{"compound": "ZnSe", "space_group": "P63mc", "system": "on the lattice of ZnS", "method": "HSE06@PBE", "calculated band gap [eV]": 2.90, "observed": "unstrained ZnSe (F-43m): band gap 2.7 eV (bulk)"}
{"compound": "Al4Sb3As", "space_group": "P-43m", "method": "DFT-PBE", "energy of formation [eV per atom]": -0.22}
{"compound": "InAgPCl", "space_group": "P3m1, trigonal", "method": "DFT-PBEsol", "mean electron mass [electron masses]": 0.12}
{"compound": "CoPtCu2", "space_group": "Cmmm", "system": "on the lattice of CoNiCu2", "method": "DFT-PBE", "density of states within about 0.2 eV of the Fermi level [states/eV per atom]": 1.003, "mean Fermi velocity [10⁵ m/s]": 3.046, "spin polarisation near the Fermi level [%]": -60.55, "largest spin moment on one atom [μB]": 1.592, "Drude plasma energy (mean over directions) [eV]": 6.200, "resistivity times mean free path, ρλ (mean over directions) [10⁻¹⁶ Ω m²]": 6.545}
{"compound": "SnIn2Cu2Sb", "space_group": "P-4m2, tetragonal", "method": "DFT-PBE", "density of states within about 0.2 eV of the Fermi level [states/eV per atom]": 0.319}
{"compound": "Cd3S2Se", "space_group": "I-4m2, tetragonal", "method": "PBE+D3(BJ)", "energy of formation [eV per atom]": -0.68}
{"compound": "Ru", "system": "biaxial ε_∥ = +0.75%, (0001) plane", "method": "DFT-PBEsol", "lowest optical phonon at the zone centre (negative if imaginary) [cm⁻¹]": 195.6}
{"compound": "MgBaC2O6", "space_group": "R-3m, rhombohedral", "method": "DFT-PBE", "hole mass (harmonic mean over directions) [m_e]": 1.860}
{"compound": "2H-InCuO2", "system": "+3% strain along [0001], no Poisson relaxation", "method": "mBJ", "remark": "doubtful", "hole mass (harmonic mean over directions) [m_e]": 3.735}
{"compound": "B2NP", "space_group": "R3m, rhombohedral", "system": "biaxial ε_∥ = +1.5%, (0001) plane", "method": "PET-OMAD-S (machine-learned potential)", "remark": "without LO-TO splitting", "top optical phonon [cm⁻¹]": 989}
{"compound": "GeSnO3", "space_group": "Pm-3m, cubic", "system": "in the unit cell of GeTiO3", "method": "DFT-PBEsol", "shear modulus (Hill average) [GPa]": 102.3, "Young's modulus (Hill average) [GPa]": 274.3, "elastic constant C11 [GPa]": 535.8, "elastic constant C12 [GPa]": 162.4, "elastic constant C44 [GPa]": 66.76}
{"compound": "Zr2Hf3C4N", "space_group": "Cm, monoclinic", "method": "LAK", "density of states within about 0.2 eV of the Fermi level [states/eV per atom]": 0.139}
{"compound": "MgGeSi2O6", "space_group": "R3, rhombohedral", "system": "in the unit cell of MgGeTi2O6", "method": "B3LYP", "calculated band gap [eV]": 4.17}
{"compound": "K2NaCl3", "space_group": "P-3m1", "system": "+2.4% biaxial strain in the (0001) plane", "method": "DFT-PBEsol", "mean electronic relative permittivity": 2.376, "long-wavelength refractive index (mean over directions)": 1.542, "birefringence (extraordinary less ordinary index)": 0.000}
{"compound": "CuCrS2", "space_group": "R3m", "system": "+3% biaxial strain in the (0001) plane", "method": "PBEsol+U", "net moment [μB per atom]": 0.75}
{"compound": "ordered Ba0.5Sr0.5Si2", "space_group": "P-3m1, trigonal", "method": "PET-OMat-S (machine-learned potential)", "remark": "without LO-TO splitting", "top optical phonon [cm⁻¹]": 402}